Calculated properties

1. ordered In0.5Ga0.5Se, freestanding sheet, bilayer, one layer rotated by 180°, Se directly above Se: PBE+D3(BJ) (remark: doubtful) EA 4.6 eV
2. dibismuth tritelluride, freestanding sheet, bilayer, parallel stacking, Te over Bi: HSE06 EA 4.2 eV
3. hafnium(IV) selenide, freestanding sheet, bilayer, parallel stacking, Se over Hf: revTPSS EA 5.2 eV
4. InGaSeTe, freestanding sheet, bilayer, 180° twist, Se on top of Te: HSE06@PBE (remark: doubtful) EA 4.2 eV
5. moly disulfide, freestanding sheet, bilayer, one layer rotated by 180°, S at the hollow site: rev-vdW-DF2 EA 4.4 eV
6. cobaltous chloride, freestanding sheet, two stacked monolayers, same orientation, chlorine above deeper-lying chlorine: PBEsol EA 5.7 eV
7. plumbous iodide, freestanding sheet, two stacked monolayers, same orientation, iodine above deeper-lying iodine: r2SCAN+D3(BJ) EA 3.7 eV
8. tungsten(IV) sulfide, freestanding sheet: optB88-vdW EA 4.1 eV
9. MoTe2, sheet, two layers, turned 180°, Te over Mo: PBE EA 3.8 eV
10. WSSe, freestanding sheet, bilayer, 180° twist, S on top of W: HSE06 (remark: doubtful) EA 3.2 eV
11. PbBi2Te4, freestanding sheet: rev-vdW-DF2 EA 4.5 eV
12. MoSeTe, sheet: LDA (remark: doubtful) EA 4.2 eV
13. Bi2SeTe2, sheet: rev-vdW-DF2 (remark: doubtful) EA 5.0 eV
14. tin(IV) oxide, freestanding sheet, bilayer, one layer rotated by 180°, O directly above O: PBE+D3(BJ) EA 5.9 eV
15. SbGaSe2S, sheet: HSEsol (remark: doubtful) EA 4.7 eV
16. zirconium nitride bromide, freestanding sheet: PBE+D3(BJ) EA 4.6 eV